{"compound": "MnPbCl6", "space_group": "R3", "method": "LDA", "mean atomic volume [Å^3/atom]": 23.3}
{"compound": "SiGeO4", "space_group": "P-421m", "method": "SevenNet-0 (machine-learned potential)", "mean atomic volume [Å^3/atom]": 8.8}